DFT results

Formula  Symmetry  Case  Method  Remark  Result
AlPt4Sc2Ge  Amm2  neutral V_Pt center (next to 1 Al, 2 Ge, 4 Pt and 4 Sc), 24-atom host supercell  HSE06 hybrid DFT  -  near-Fermi-level density of states (DOS, window half-width ≈ 0.4 eV) 0.252 states/eV per atom
In3RhCa3Ge2  P-62m  (10-10)-oriented surface, 12.7 Å thick film  WC  -  WF 2.69 eV
Ba4P2S  I41/amd  neutral F_i center, 28-atom supercell, referenced to the pure elements  r2SCAN+D3(BJ)  -  ΔEf -4.14 eV
titanium monosilicide  Cmcm  neutral O_i center, Ti-rich limit, 24-atom supercell  DFT (PBEsol)  -  ΔEf -1.60 eV
CoLaC  P42/mmc  -  r2SCAN+rVV10  -  near-Fermi-level density of states (DOS, window half-width ≈ 0.4 eV) 0.655 states/eV per atom
InAlAsSb  R3m  Sn substituting for Sb (next to 1 Al and 3 In), 1 in 8  PET-OMat-S (machine-learned potential)  -  substitutional energy 0.59 eV
SnInLa2Ca2Ge4  P2/m  -  BEEF-vdW  -  E_f -0.66 eV per atom
AlB2-type hafnium diboride  -  -  DFT (PBEsol)  -  near-Fermi-level density of states (DOS, window half-width ≈ 0.4 eV) 0.089 states/eV per atom
In2Ag2MgBa  C2/m  Rb_Ba center, on 1 of 4 sublattice sites  PET-OMAD-S (machine-learned potential)  -  substitutional energy 1.29 eV
TiNiCo6  Fm-3m  -  r2SCAN meta-GGA  doubtful  calculated density 8.497 g/cm3; avg. NN distance rNN 2.514 Å; lattice parameter a 7.112 Å; mean Ti–neighbor distance (12 nearest neighbors) 2.514 Å; mean Ni–neighbor distance (12 nearest neighbors) 2.514 Å
Ni4Zr3Si2  P31m  neutral Ni_Zr center, 27-atom supercell, referenced to the pure elements  MACE-MPA-0 (machine-learned potential)  -  ΔEf 2.17 eV
Pt5Sn  Cmmm  -  PET-OMAD-S (machine-learned potential)  -  E_f -0.24 eV per atom